Simulation summary

crystal; space group; case; functional; remark; result
Al3 Ir2; I4/mmm; -; HSEsol; -; lowest optical phonon at the zone centre (negative if imaginary) 116.5 cm⁻¹
ScIn3AlN5; R3m; +2% uniaxial strain along [1-100]; HSE06; -; mean transverse strain -0.601 %
Ca1 La2 O6 V1; R-3; -; M06-SX; -; net moment 0.10 μB per atom
Ag3 Ru1; P-6m2; -; BEEF-vdW; doubtful; volume 17.2 Å³ per atom
C1 Ga1 N1 Si1; P3m1; -; PET-OMat-S (machine-learned potential); -; "mean lattice thermal conductivity at 300 K 165.2 W/(m K); lattice thermal conductivity across the c axis at 300 K 178.2 W/(m K); lattice thermal conductivity along the c axis at 300 K 139.2 W/(m K); mean lattice thermal conductivity at 300 K with a single isotope of each element 179.3 W/(m K)"
La2 Mn2 O3 Te2; I4/mmm; -2.4% biaxial strain parallel to (100); Hartree-Fock; -; volume 21.8 Å³ per atom
Al1 As1 N2 Zr4; P-6m2; -; HISS; -; volume 15.9 Å³ per atom
CdHgSeTe; R3m; +1% biaxial strain in the (0001) plane; HSE06; -; volume 32.6 Å³ per atom
B4 Ca1 Nb1; P6/mmm; -; HSE06; -; lowest optical phonon at the zone centre (negative if imaginary) 210.4 cm⁻¹
La1 Lu1 O3; Pnma; +1% biaxial strain parallel to (001); r2SCAN; -; "lattice constant a 6.069 Å; lattice constant b 8.456 Å; lattice constant c 5.768 Å; density 8.120 g/cm³; mean distance to the nearest neighbour 2.244 Å; shortest distance from Lu to its first shell of neighbours 2.201 Å"
RbPI6; C2/m; -; HSE06; -; density of states within about 0.2 eV of the Fermi level 0.239 states/eV per atom
Mg2 Si1 Te4; I-42m; -; HLE16; -; theoretical band gap 2.15 eV
ScAl3N4; Amm2; -2.4% uniaxial strain along [010], other dimensions held; WC; -; theoretical band gap 2.70 eV
PdPtH6; R-3; -; r2SCAN; -; energy of formation 0.07 eV per atom
O6 Pt1 Sr2 Te1; C2/m; -; r2SCAN; -; theoretical band gap 2.01 eV
Mn3Fe2; P4/mmm; -; MEAM (force field); -; bulk modulus 150 GPa